DFT results

Crystal  System  Theory  Remark  Result
the reaction Al(CH3CH(CH2)CH3)Br* → Al(CH3CH(CH2)CH3)* + Br* on Al-terminated γ-TiAl(110)  -  optB88-vdW//rev-vdW-DF2  the same calculation in rev-vdW-DF2 missed its lab check  activation barrier relative to the adsorbed reactant 0.09 eV
a-SiO2 with 4.1 surface OH sites per nm²  band of the bend of OH bonded to Hf and Si (mixed with the torsion of OH bonded to Si; the lower in wavenumber of 2 such; one mode per cell) at the reacting site before the step O-H* + (O)2HfCl2* → (O)3HfCl* + HCl (earlier: HfCl4 binds at O-H and loses Cl as HCl, then the grafted group loses Cl as HCl to another O-H), in-plane cell area of 1.5 nm²  rev-vdW-DF2  such values missed their lab check in r2SCAN+rVV10; one small patch, and a learned potential made the glass; less sure, as it couples to atoms that were held  ω_harm 503 cm^-1
gas-phase dissociative electron attachment e⁻ + Ru(allyl)Cl(CO)3 → Ru(allyl)Cl(CO)2⁻ + CO  -  ωB97M-V//ωB97X-D3(BJ)  not checked against measurements  thermochemical threshold at 0 K -0.50 eV
porous OSG low-k dielectric (SiCOH) with Si:CH3 = 3:2 (represented by Si27C18O45H54)  reaction Si-CH3 + H2O → Si-OH + CH4 of one molecule with one Si-CH3 bond, for one representative 1.84 Å Si–C bond, attacked Si coordinated by 3 O and 1 C, leaving C by 3 H and 1 Si, at 111°, 111° and 112° to the breaking bond  r2SCAN+rVV10  barely checked against measurements; the glass is a bond-switching model; probably about 0.2 eV too low, to judge by coupled cluster on molecules  saddle-point energy (isolated molecule + pristine glass taken as zero) 1.82 eV; E_a (from the molecule's lowest state next to the bond) 2.08 eV
H-passivated GaN(0001)  reaction GaCH3(g) + H* → GaH(CH3)* (insertion in a surface bond) at a surface Ga atom, three out of four top-layer atoms carry H, 1.05 nm² simulation cell  HSE06-D3(BJ)//r2SCAN+rVV10  not checked against measurements; other bonds change too  reaction energy ΔE, separated reactants → product -2.35 eV
Si-substituted ZrO2 with the tetragonal P42/nmc structure and an Si cation fraction of 6.25%  lattice-matched to the polar phase's (001) plane under -3% biaxial strain, own minimum-energy orientation, cation disorder from a single Zr30Si2O64 SQS  DFT (PBEsol)  not checked against measurements; the tetragonal cell is distorted, and is tetragonal only on average  smallest pseudocubic lattice constant 4.887 Å; intermediate-length cell edge in the pseudocubic setting 5.131 Å; longest pseudocubic axis 5.258 Å
Ce-substituted ZrO2 with the tetragonal P42/nmc structure and an Ce cation fraction of 6.25%  lattice-matched to the polar phase's (111) plane under -1% biaxial strain, own minimum-energy orientation, cation disorder from a single Zr30Ce2O64 SQS  r2SCAN+rVV10  -  mean Bader charge on Ce atoms 2.42 e; mean Bader charge on Zr atoms 2.70 e; mean Bader charge on O atoms -1.34 e
loss of F⁻ from WF3(OH) on gas-phase electron attachment to leave neutral WF2(OH)  -  r2SCAN-D4//ωB97X-D3(BJ)  not checked against measurements; a ground state's spin is unsure  thermochemical threshold at 0 K 2.32 eV
gallium(III) arsenide (GaAs)  point defect Sb_Ga, net charge +1, 1 unpaired e⁻, 1E20 defects/cc, free-carrier scattering omitted  PBEsol (partly with r2SCAN force constants) + T-matrix and Boltzmann transport  the same calculation in r2SCAN missed its lab check on dopants that give free carriers; the defect's scattering is probably a little low; leaves out scattering by the defect's spin or reorientation; from a small supercell, whose images affect the defect strongly  lattice thermal conductivity (T = 300 K, boundary mean free path Λ_b = 20 nm) 4.81 W/m·K; lattice thermal conductivity (T = 300 K, boundary mean free path Λ_b = 100 nm) 8.61 W/m·K; lattice thermal conductivity (T = 300 K, boundary mean free path Λ_b = 1000 nm) 13.2 W/m·K
carbon-depositing step CCHCHCCHC* → CHCCHCHC* + C* on the (111) face of rhodium  -  rev-vdW-DF2  not checked against measurements  surface reaction energy ΔE, each adsorbate in its own cell 0.24 eV
pristine iridium (111) substrate  C atom (bonded to 3 F, and to Ir of the surface) of intact adsorbed CF3, adsorbed at a surface density of 0.98 × 10¹⁴ per cm²  PBEsol ΔSCF on r2SCAN+rVV10 geometries  its lab check passed, but had no case like this  C 1s binding energy (referenced to the Fermi level, calibrated to one measured line) 289.25 eV
clean (0001) surface of ruthenium  reaction HfCp(NMe2)3 → C11H22HfN3* + H* (by C-H scission; HfCp(NMe2)3 = (cyclopentadienyl)tris(dimethylamido)hafnium) at a full inhibitor layer of HCOOH (bound by HCOOH → CHO2* + ½ H2; 7.6 per nm²), A = 1.57 nm² per cell  rev-vdW-DF2//r2SCAN+rVV10  not checked against measurements; a product has no bond to the surface, and might desorb; the inhibitors move aside, over an unknown barrier  ΔE, separated reactants → adsorbed products 0.29 eV